compound  system  functional  remark  log10 of the ratio of the uptake rate on bare Si to that on SiOCH at 400 °C
bare Si(100), with buckled dimers (p(2×2)) versus methylated amorphous SiO2 (a model of SiOCH), with 2.8 Si-CH3 and 1.4 OH per nm²  initial uptake of BCl3 with no inhibitor, 10 Pa precursor partial pressure  transition-state theory on r2SCAN+rVV10 (no better than guessing on published processes)  this method missed its lab check on sticking probabilities; first steps on ideal surfaces, not a film's selectivity; one patch of a glass that a learned potential made; the slab may have a lower form; this approach missed its lab check on selectivity; uptake on bare Si may be too high  4.8